First-principles data

Within r²SCAN, cadmium substituting for chromium in CrF<sub>5</sub>Mn (C2/c) (x_Cd = 25%) is found to have a net spin magnetic moment per cell of 28 μB and a largest local magnetic moment (spin contribution) of 4.215 μB.
Ga<sub>2</sub>TiZr<sub>2</sub> (P4/mbm) was studied in GGA-PBEsol, where its mean atomic volume equals 18 Å^3/atom.
Within GGA-PBEsol, Al<sub>3</sub>InPt<sub>4</sub>Ta<sub>4</sub> (P-43m) (remark: doubtful) is found to have a mean electronic dielectric constant ε<sub>∞</sub> of 22.41 and a n<sub>∞</sub> (orientational average) of 4.734.
The (010) surface of NbPRu (Pnma) (film 7.4 angstroms in thickness) was studied in GGA-PBEsol, where its electron work function equals 4.5 eV.
The (110) surface of Se<sub>4</sub>Zr<sub>5</sub> (I4/m) (film 7.3 angstroms in thickness) was studied in r²SCAN, where its surface energy per unit area equals 0.5 J m-2.
In substituting for Ag in AgCuAl3 (P-3m1) (1 in 8) was studied in GGA-PBEsol, where its D(E) averaged from about 0.4 eV below to about 0.4 eV above E<sub>F</sub> equals 0.328 states/eV per atom.
Within HSE, the (11-20) surface of CuHfNS (R-3m) (3.6 Å film) is found to have a calculated band-gap energy of 1.9 eV.
SnNi2SeS2 (C2/m) was studied in SevenNet-l3i5 (machine-learned potential), where its mean atomic volume equals 19 Å^3/atom.